Q: What does DFT (r2SCAN) give for Hg-doped Σ7 (321)[-111] symmetric tilt grain boundary in fcc Al (Γ = 1/1.19 atoms/nm²) (remark: not checked against measurements)?
A: The E(solute at its most stable site on either fracture surface) − E(solute on a substitutional site in bulk Al) is -1.11 eV.